Simulation summary

[rSCAN] RbKH₂I₄ in I422 (remark: doubtful: it includes the strain energy of another functional's geometry): enthalpy of mixing ΔH_mix from the I4/mcm end members KHI₂ and RbHI₂ = 2.196 meV per atom